First-principles data

At the transition-state theory on r2SCAN+rVV10 level, the reaction [C5H6O2]H* + TiCl4 → [C5H6O2]TiCl3* + HCl at a full inhibitor layer of acetylacetone (enol) (bound by Hacac → C5H7O2* + ½ H2; 2.5 per nm²) on bare ruthenium(0001) (at a gas pressure of 10 Pa, in a 1.57 nm² simulation cell) (remark: not checked against measurements; from a constrained structure, not a true saddle; the top may be a constrained point on the way into the layer; with estimated vibrations) shows an Arrhenius activation energy referenced to the adsorbed state at 250 °C of 0.26 eV, a log10 of the pre-exponential factor for the reaction from the adsorbed state in s⁻¹ at 250 °C of 12.1 and a lg(k/s⁻¹) for the reaction starting from the adsorbed state, 250 °C of 9.7.
At the r2SCAN+rVV10 level, bis(ethylbenzene)molybdenum adsorbed on (-111) facet of monoclinic HfO2 bearing 2.3 terminal and 6.9 bridging chlorine atoms per square nanometer (lateral cell area: 1.31 nm²) (remark: an electron probably moves on adsorption; includes the strain of a crowded layer) shows a change in the cell's dipole moment on adsorption (positive if its positive end points outward) of 0.91 e Å, a ZPE correction to E_ads of 0.04 eV and a harmonic adsorption entropy at 250 °C and 1 bar of -194 J/(mol K).
At the transition-state theory on optB88-vdW//r2SCAN+rVV10 level, (1-ethyl-1,4-cyclohexadiene)(ethylbenzene)ruthenium adsorbed on a full inhibitor layer of trimethoxy(propyl)silane (bound by Si(nPr)(OMe)3 + H* → SiC5H13O2* + CH4O; 2.8 per nm²) on a-SiO2 with a surface OH coverage of 4.1 per nm² (lateral cell area: 1.45 nm²) (remark: not checked against measurements; one patch of a glass that a learned potential made; the slab has a lower form; with estimated vibrations) shows a base-10 logarithm of the rate constant for desorption of the intact molecule in s⁻¹ at 150 °C of 9.1 and a base-10 logarithm of the rate constant for desorption of the intact molecule in s⁻¹ at 250 °C of 11.0.
According to transition-state theory on optB88-vdW//r2SCAN+rVV10, the reaction CCTBA → Co2(CO)5(C6H10)* + CO (CCTBA = dicobalt hexacarbonyl tert-butylacetylene) on amorphous Si3N4 with surface densities of 4.3 NH2 and 4.3 NH per nm² (at a gas pressure of 10 Pa, in a 1.16 nm² simulation cell) (remark: not checked against measurements; a lower, reacted state exists; its edge-sharing tetrahedra may be unusually reactive; one patch of a glass that a learned potential made; the reference surface relaxed to a lower form; the slab has a lower form) has an activation energy from the local Arrhenius slope for gaseous product desorption at 250 °C of 0.22 eV and a base-10 logarithm of the product desorption rate constant in s⁻¹ at 250 °C of 11.9.
At the r2SCAN+rVV10 level, MoCl5 adsorbed on a full inhibitor layer of (dimethylamino)trimethylsilane (bound by SiMe3(NMe2) → SiC5H14N* + ½ H2; 1.9 per nm²) on bare iridium(111) (lateral cell area: 1.59 nm²) (remark: not checked against measurements; it binds more strongly between the inhibitors; the adsorbed precursor is ionized, so this holds only at about one per cell) shows an adsorption energy for molecular (undissociated) adsorption, negative if favorable of -1.84 eV.
According to transition-state theory on optB88-vdW//r2SCAN+rVV10 (no better than guessing on published processes), the initial uptake of bis(cyclopentadienyl)ruthenium with no inhibitor on Si(100)-(2×1), with one OH and one H on each dimer, and every OH on the same side of the row versus amorphous SiO2 with 4.1 OH per nm² (precursor at 10 Pa) (remark: r2SCAN+rVV10 missed its lab check on sticking probabilities; first steps on ideal surfaces, not a film's selectivity; one patch of a glass that a learned potential made; the slab has a lower form; this approach missed its lab check on selectivity; uptake on hydroxylated Si may be too high) has a log10 of the uptake rate on hydroxylated Si over that on SiO2 at 150 °C of -4.0, a log10 of the uptake rate on hydroxylated Si over that on SiO2 at 250 °C of -3.4 and a log10 of the uptake rate on hydroxylated Si over that on SiO2 at 350 °C of -3.4.
At the r2SCAN+rVV10 level, the reaction C6H9* + H2O → hexyne + OH* at a full inhibitor layer of 3-hexyne (bound by hexyne → C6H9* + ½ H2; 3.4 per nm²) on bare cobalt(0001) (lateral cell area: 1.47 nm²) (remark: this method missed its lab check on layers' densities and losses) shows a reaction energy before product desorption, relative to the separated reactants of -0.63 eV, a reaction energy between isolated reactants and isolated products of 0.73 eV and an energy of desorption of the volatile product of 1.36 eV.
According to r2SCAN+rVV10, MoCl5 adsorbed on a full inhibitor layer of 1-hexene (bound by BuCHCH2 → BuCHCH2*; 3.3 per nm²), less one molecule per cell, on bare molybdenum(110) (lateral cell area: 1.54 nm²) (remark: the inhibitors move aside, over an unknown barrier) has a smallest adsorbate–substrate Mo–Mo separation of 2.53 angstrom, a Δz of the precursor's Mo from the undisturbed layer's top heavy atom, positive above it of -3.2 angstrom and a Q_Bader(adsorbate) of -2.17 e.